PBEsol, from the optical spectrum predicts that MgCu<sub>2</sub>Al in Fm-3m, #225 (wavelength: 250, thickness: 10) has a free-carrier plasma energy of 7.74 eV.

PBEsol, from the optical spectrum gives CuZnGe in F-43m, #216 (wavelength: 633, thickness: 10) a free-carrier plasma energy of 8.16 eV.

r2SCAN, from the optical spectrum predicts that MgAuGa in Pnma, #62 has a free-carrier plasma energy of 5.84 eV.

r2SCAN, from the optical spectrum predicts that CaYPd4Au2 in P4/mmm (wavelength: 633, thickness: 10) has a free-carrier plasma energy of 4.36 eV.

r2SCAN, from the optical spectrum gives BaAcGaSi<sub>3</sub> in P3m1, #156 a free-carrier plasma energy of 3.55 eV.

PBEsol, from the optical spectrum gives Pd<sub>5</sub>HgIn<sub>4</sub> in R-3m, #166 (wavelength: 800, thickness: 10) a free-carrier plasma energy of 7.36 eV.

r2SCAN, from the optical spectrum gives CaIrB in P-6m2, #187 a free-carrier plasma energy of 5.09 eV.

r2SCAN, from the optical spectrum gives Li<sub>2</sub>Cd<sub>2</sub>Zn in P4/m, #83 a free-carrier plasma energy of 6.72 eV.

r2SCAN, from the optical spectrum gives SiB<sub>6</sub> (silicon hexaboride) in R-3m, #166 a free-carrier plasma energy of 3.12 eV.

r2SCAN, from the optical spectrum gives CaTl2 in P63/mmc (wavelength: 633, thickness: 10) a free-carrier plasma energy of 2.94 eV.

r2SCAN, from the optical spectrum gives Mg<sub>4</sub>Hg<sub>3</sub>P<sub>2</sub> in I4/mmm, #139 a free-carrier plasma energy of 6.05 eV.

r2SCAN+rVV10, from the optical spectrum predicts that LiPbSb<sub>2</sub> in P4/mmm, #123 has a free-carrier plasma energy of 9.04 eV.

PBEsol, from the optical spectrum gives TiBCl in P-3m1, #164 (wavelength: 633, thickness: 10) a free-carrier plasma energy of 2.81 eV.

r2SCAN+rVV10, from the optical spectrum gives Hf<sub>2</sub>NBr<sub>2</sub> in P-3m1, #164 a free-carrier plasma energy of 4.12 eV.

PBEsol, from the optical spectrum predicts that Li<sub>3</sub>Ge in Fm-3m, #225 (wavelength: 555, thickness: 10) has a free-carrier plasma energy of 5.96 eV.

r2SCAN+rVV10, from the optical spectrum predicts that shandite-type Ni<sub>3</sub>Sn<sub>2</sub>S<sub>2</sub> has a free-carrier plasma energy of 3.43 eV.

r2SCAN, from the optical spectrum gives K4Li5Au in I4/mmm a free-carrier plasma energy of 3.83 eV.

r2SCAN+rVV10, from the optical spectrum gives Hg<sub>3</sub>SbF<sub>6</sub> in P-3m1, #164 a free-carrier plasma energy of 3.47 eV.

r2SCAN, from the optical spectrum gives MgNiB in Pnma, #62 a free-carrier plasma energy of 3.76 eV.

PBE, from the optical spectrum predicts that ScAu<sub>2</sub> in I4/mmm, #139 (wavelength: 633, thickness: 10) has a free-carrier plasma energy of 4.47 eV.

r2SCAN+rVV10, from the optical spectrum gives AcTe<sub>3</sub>S in P2<sub>1</sub>/m, #11 a free-carrier plasma energy of 5.73 eV.

r2SCAN, from the optical spectrum predicts that ScNb<sub>2</sub>AlC<sub>2</sub> in P6<sub>3</sub>/mmc, #194 has a free-carrier plasma energy of 4.14 eV.

r2SCAN, from the optical spectrum predicts that spinel CuIr<sub>2</sub>S<sub>4</sub> has a free-carrier plasma energy of 2.26 eV.

r2SCAN, from the optical spectrum gives Li<sub>3</sub>Mg<sub>4</sub>Ge<sub>4</sub> in P-43m, #215 a free-carrier plasma energy of 3.90 eV.